Simulation summary

According to HSE06, Cu at the Mg position in MgO (charge 0, spin 1/2, about D4h symmetry, nucleus: Mg with 6 O at 2.06 to 2.11 Å, 4.22 Å from the atom with the most spin, mean of 4 alike) (remark: the isotropic part lacks core polarization) has an isotropic ²⁵Mg hyperfine coupling a of -0.43 MHz and an axial ²⁵Mg hyperfine coupling b (A∥ = a + 2b) of -0.12 MHz.